HSE06 hybrid DFT predicts that C on O's site next to Ta on Zr's site in monoclinic ZrO2 (P21/c) (remark: shallow levels aren't counted) has a minimum stable charge of -1 e.

r²SCAN+rVV10 predicts that a (111) slab of PbSe2 (Pa-3) (outermost layer a half layer of Pb, subsurface Se, from the bulk band edges) has a CBM depth below vacuum of 3.03 eV.

r2SCAN meta-GGA gives a dilute Sb solute in Fe2Si (P-3m1) (remark: it replaces Si; with a chemical potential of -0.39 eV for the replaced atom) an E_sol relative to the pure solute element of 2.34 eV.

r²SCAN with HSE06 band edges gives N on Sn's site in Ba2Sn (Pnma) (in the growth that favours it most) a formation energy ΔE_f with the Fermi level at the center of the bandgap of 1.06 eV.

r2SCAN meta-GGA predicts that a (010) slab of Y2CoB10 (Pbam) (outermost layer Y, subsurface 2 B) has a work function φ of 2.75 eV.

HSE06 hybrid DFT predicts that a substitutional N impurity at the O site in β-PtO2 has a (+/0) level relative to the valence band maximum of 0.10 eV, a (+/0) level's depth below the conduction band minimum of 1.94 eV, a (0/-) level relative to the valence band maximum of 2.04 eV and a (0/-) level's depth below the conduction band minimum of 0.00 eV.

r²SCAN with HSE06 band edges gives the Ba vacancy in Ba2GeO4 (P21/c) (4e (0.32, 0.66, 0.58)) a free-to-bound emission linewidth at 300 K (electron capture in charge state -1) of 0.69 eV.

r2SCAN meta-GGA gives a (110) slab of LiInW2O8 (C2/c) (outermost layer O, subsurface O) a surface energy γ of 0.65 J/m2.

DD-RSH-CAM predicts that a substitutional Ti impurity at the Zn site in ZnSe has a full width at half maximum of the emission band at 300 K for hole capture at charge 0 of 0.33 eV.

r2SCAN meta-GGA gives a (001) slab of Ba6O5F (C2/m) (outermost layer a half layer of Ba, subsurface O2F) a work function φ of 2.72 eV.

r²SCAN with HSE06 band edges gives U on Tm's site in Tm6UO12 (R-3) (in the growth that favours it most) (remark: further charges may be stable) a formation energy ΔE_f with the Fermi level at the center of the bandgap of -2.20 eV.

r²SCAN with HSE06 band edges gives the Tb vacancy in Tb2Ti2O5S2 (I4/mmm) (remark: further charges may be stable; 4f levels left out) a (+/3-) level relative to the valence band maximum of 0.85 eV and a (+/3-) level's depth below the conduction band minimum of 1.04 eV.